Simulation summary

Meep, on r2SCAN with the gap of HSE06 predicts that monoclinic PbV2O6 (space group #12) (gap: HSE06, wavelength: 193, period: 100, width: 30, height: 150) has an ER of the wire-grid polarizer (WGP) at 193 nm of 38.2 dB and a wire-grid polarizer transmittance at 193 nm of 25 %.

Meep, on r2SCAN+U with the gap of HSE06 gives tetragonal Sc2WO6 (space group #136) an ER of the wire-grid polarizer (WGP) at 193 nm of 26.1 dB and a wire-grid polarizer transmittance at 193 nm of 29 %.

Meep, on r2SCAN with the gap of HSE06 predicts that trigonal MgPdF6 (space group #149) has an ER of the wire-grid polarizer (WGP) at 193 nm of 17.8 dB and a wire-grid polarizer transmittance at 193 nm of 39 %.

Meep, on r2SCAN+rVV10 with the gap of HSE06 predicts that monoclinic Bi5Pd2Ge3Sb5O30 (space group #5) has an ER of the wire-grid polarizer (WGP) at 193 nm of 56.5 dB.

Meep, on r2SCAN with the gap of HSE06 predicts that monoclinic Al3Ti4Ta2NbO20 (space group #8) (gap: HSE06, wavelength: 193, period: 100, width: 28, height: 150) has an ER of the wire-grid polarizer (WGP) at 193 nm of 42.1 dB and a wire-grid polarizer transmittance at 193 nm of 33 %.

Meep, on r2SCAN with the gap of HSE06 predicts that rhombohedral ordered Cd0.5Zn0.5S (space group #160) has an ER of the wire-grid polarizer (WGP) at 193 nm of 35.4 dB and a wire-grid polarizer transmittance at 193 nm of 16 %.

Meep, on r2SCAN with the gap of HSE06 predicts that RhVO4 (space group I41md) has an ER of the wire-grid polarizer (WGP) at 193 nm of 32.6 dB and a wire-grid polarizer transmittance at 193 nm of 27 %.

Meep, on r2SCAN+D4 with the gap of HSE06 gives trigonal Li4H2Te3 (space group #164) an ER of the wire-grid polarizer (WGP) at 193 nm of 31.3 dB and a wire-grid polarizer transmittance at 193 nm of 26 %.

Meep, on r2SCAN+rVV10 gives zinc-blende CoN an ER of the wire-grid polarizer (WGP) at 193 nm of 11.0 dB and a wire-grid polarizer transmittance at 193 nm of 23 %.

Meep, on r2SCAN+rVV10 with the gap of G0W0@r2SCAN predicts that orthorhombic Ba2OSe (space group #59) (gap: G0W0, wavelength: 193, period: 100, width: 30, height: 150) has an ER of the wire-grid polarizer (WGP) at 193 nm of 33.1 dB and a wire-grid polarizer transmittance at 193 nm of 25 %.

Meep, on r2SCAN with the gap of HSE06 gives cubic SrMgNiH4 (space group #198) an ER of the wire-grid polarizer (WGP) at 193 nm of 12.8 dB and a wire-grid polarizer transmittance at 193 nm of 46 %.

Meep, on r2SCAN with the gap of HSE06 gives Gd2Ta2O5N2 (space group I4122) an ER of the wire-grid polarizer (WGP) at 193 nm of 37.6 dB and a wire-grid polarizer transmittance at 193 nm of 27 %.

an index that was given by hand predicts that SrLaNiH5 (space group P21/m) (gap: HSE06, wavelength: 193, period: 100, width: 30, height: 150) (remark: with an index that was given by hand) has an ER of the wire-grid polarizer (WGP) at 193 nm of 44.0 dB, a wire-grid polarizer transmittance at 193 nm of 27 %, an index of refraction of the film at 193 nm of 2.25 and a k_film(193 nm) of 1.24.

Meep, on r2SCAN with the gap of HSE06 predicts that orthorhombic YBiO3 (space group #62) has an ER of the wire-grid polarizer (WGP) at 193 nm of 36.2 dB and a wire-grid polarizer transmittance at 193 nm of 21 %.

Meep, on r2SCAN+U with the gap of HSE06 predicts that LaCu7O12 (space group Im-3) has an ER of the wire-grid polarizer (WGP) at 193 nm of -0.4 dB and a wire-grid polarizer transmittance at 193 nm of 13 %.

Meep, on r2SCAN with the gap of HSE06 predicts that orthorhombic CdZnTeI2 (space group #44) has an ER of the wire-grid polarizer (WGP) at 193 nm of 33.1 dB and a wire-grid polarizer transmittance at 193 nm of 26 %.